| Formula | System | Functional | Remark | Result |
|---|---|---|---|---|
| amorphous SiO2 with 4.1 OH per nm² | pentakis(dimethylamido)tantalum adsorbed on a full inhibitor layer of (dimethylamino)trimethylsilane (bound by SiMe3(NMe2) + H* → SiC3H9* + C2H7N; 2.8 per nm²), less one molecule per cell,, 1.45 nm² cell, gas at 10 Pa | transition-state theory on optB88-vdW//r2SCAN+rVV10 | not checked against measurements; one patch of a glass that a learned potential made; the slab has a lower form; with estimated vibrations | log10 of the equilibrium fractional coverage by the intact molecule, ignoring reactions (250 °C) -7.0 |
| amorphous InGaZnO4 of low density (5.24 g/cm³) | H atom (neighbours Ga at 1.57 Å (which has 4 O); nearest O at 2.70 and 2.79 Å) at an O vacancy holding one H (charge -1; as H on metal; the missing O was bonded to 2 Ga and 1 Zn; nearest metals Zn at 1.5 Å, Ga at 1.7 Å, Ga at 2.1 Å, In at 3.3 Å and In at 3.8 Å) | r2SCAN | such values missed their lab check, which had only other elements; a learned potential made the glass; metals trap two of the electrons, and in HSE06 such forms are almost never as stable as charge +1 | quadrupole coupling C_Q of ²H 0.070 MHz; field-gradient asymmetry η 0.06 |